formula & case & method & remark & result \\
\hline
amorphous Si$_{3}$N$_{4}$, surface groups: 4.3 NH$_{2}$/nm² + 4.3 NH/nm² & reaction N-H* + Ru(EtCp)2 → N-Ru(EtCp)* + EtCpH (Ru(EtCp)2 = bis(ethylcyclopentadienyl)ruthenium) at a full inhibitor layer of butanal (bound by butanal → C4H8O*; 0.9 per nm²), A = 1.16 nm² per cell & r²SCAN+rVV10 & one patch of a glass that a learned potential made; the slab has a lower form & reacting H-C distance at the transition state 1.28 Å; reacting Ru-N distance at the transition state 2.13 Å; reacting N-H distance at the transition state 1.47 Å; reacting Ru-C distance at the transition state (shortest of 5) 2.16 Å; reacting Ru-C distance at the transition state (longest of 5) 3.21 Å \\
amorphous TiO2 with 4.1 OH per nm² & reaction O-H* + Ru(EtCp)2 → O-Ru(EtCp)* + EtCpH (Ru(EtCp)2 = bis(ethylcyclopentadienyl)ruthenium) at a full inhibitor layer of butanethiol (bound by BuSH + OH* → C4H9S* + H2O; 2.7 per nm²), 1.46 nm² cell & r²SCAN+rVV10 & an unconfirmed saddle; one patch of a glass that a learned potential made & reacting H-C distance at the transition state 1.45 Å; reacting Ru-O distance at the transition state 2.16 Å; reacting O-H distance at the transition state 1.22 Å; reacting Ru-C distance at the transition state (shortest of 5) 2.16 Å; reacting Ru-C distance at the transition state (longest of 5) 3.09 Å \\
a-SiO$_{2}$ with a surface OH coverage of 4.1 per nm² & reaction O-H* + Ru(EtCp)2 → O-Ru(EtCp)* + EtCpH (Ru(EtCp)2 = bis(ethylcyclopentadienyl)ruthenium) at a full inhibitor layer of (3-aminopropyl)triethoxysilane (bound by APTES + H* → SiC7H18NO2* + C2H6O; 1.4 per nm²), less one molecule per cell,, A = 1.45 nm² per cell & r²SCAN+rVV10 & one patch of a glass that a learned potential made; the slab has a lower form & reacting H-C distance at the transition state 1.45 Å; reacting Ru-O distance at the transition state 2.27 Å; reacting O-H distance at the transition state 1.17 Å; reacting Ru-C distance at the transition state (shortest of 5) 2.17 Å; reacting Ru-C distance at the transition state (longest of 5) 2.95 Å \\
a-HfO$_{2}$ with a surface OH coverage of 6.7 per nm² & reaction O-H* + Hf(MeCp)2Me2 → O-Hf(MeCp)2Me* + CH4 (Hf(MeCp)2Me2 = dimethylbis(methylcyclopentadienyl)hafnium) at a full inhibitor layer of butanethiol (bound by BuSH + OH* → C4H9S* + H2O; 3.3 per nm²), less one molecule per cell,, A = 1.19 nm² per cell & r²SCAN+rVV10 & one patch of a glass that a learned potential made & reacting H-C distance at the transition state 1.54 Å; reacting Hf-O distance at the transition state 2.26 Å; reacting O-H distance at the transition state 1.09 Å; reacting Hf-C distance at the transition state 2.56 Å \\
hydroxylated m-ZrO$_{2}$($\bar{1}$11) with 4.5 bridging OH/nm² & reaction O-H* + Ru(tmm)(CO)3 → O-Ru(CO)3(tmm·H)* (Ru(tmm)(CO)3 = tricarbonyl(trimethylenemethane)ruthenium) at a full inhibitor layer of aniline (bound by aniline + OH* → C6H6N* + H2O; 2.3 per nm²), less one molecule per cell,, A = 1.33 nm² per cell & r²SCAN+rVV10 & other bonds change too & reacting H-C distance at the transition state 1.45 Å; reacting Ru-O distance at the transition state 2.76 Å; reacting O-H distance at the transition state 1.29 Å; reacting Ru-C distance at the transition state 2.32 Å \\
amorphous Al2O3 with 7.2 OH per nm² & reaction O-H* + Mo(PhEt)2 → O-Mo(PhEt)(PhEt·H)* (Mo(PhEt)2 = bis(ethylbenzene)molybdenum) at a full inhibitor layer of ethanol (bound by EtOH + OH* → C2H5O* + H2O; 5.4 per nm²), less one molecule per cell,, 1.11 nm² cell & r²SCAN+rVV10 & a spectator ligand has slipped on or left its metal; an unconfirmed saddle; one patch of a glass that a learned potential made; the slab has a lower form & reacting H-C distance at the transition state 1.81 Å; reacting Mo-O distance at the transition state 2.44 Å; reacting O-H distance at the transition state 1.51 Å; reacting Mo-C distance at the transition state 2.20 Å \\